Computed values

formula	symmetry	theory	resistivity ρ at 300 K [micro-ohm cm]
Zr4CN3	Amm2	PBEsol	64.7